Computed values

Task: estimate the HSE06 hybrid DFT result for the V2CSn MAX phase(11-20) surface (6.2 Å thick film).
Answer: calculated band gap 0.00 eV

Q: What does r2SCAN meta-GGA give for a substitutional Sn impurity at the Si site (5-fold site) in Pd1 Si3 Sr1 (I4mm) (1 out of 27) (remark: doubtful: the k-mesh, or the interpolation on it, may be too coarse)?
A: The c-axis length is 10.09 Å.

Task: estimate the GGA-PBEsol result for a neutral Ge vacancy in Ga2 Ge1 Rh2 (P-3m1) (30-atom simulation cell).
Answer: electronic density of states near the Fermi level (within about 0.4 eV) 0.548 states/eV per atom

Q: What does HSE06 hybrid DFT give for Na substituting for Rb (site 1 of 3) in Rb3KAu2Sb2 (Pm) (1 in 12)?
A: The ΔE_sub is 0.32 eV.

Q: What does GGA-PBEsol give for a neutral P interstitial in YRh3P (I4mm) (25-atom cell)?
A: The electronic density of states near the Fermi level (within about 0.4 eV) is 0.508 states/eV per atom.

Q: What does rev-vdW-DF2 give for a substitutional Nb impurity at the Hf site (site 1 of 2) in As1 C2 Hf4 Sb1 (P-6m2) (1 out of 16) (remark: doubtful: it includes the strain energy of another functional's geometry)?
A: The ΔE_sub is 0.60 eV.

Q: What does HSE06 hybrid DFT give for the (10-10) surface of Ir2Rh (P-3m1) (9.3 Å film)?
A: The calculated band gap is 0.00 eV.

Task: estimate the PBEsol+DMFT result for marcasite-type ruthenium dinitride.
Answer: highest long-lived on-site d-electron moment in the paramagnetic (PM) phase 0.141 μB and largest instantaneous d-shell moment m_inst 1.466 μB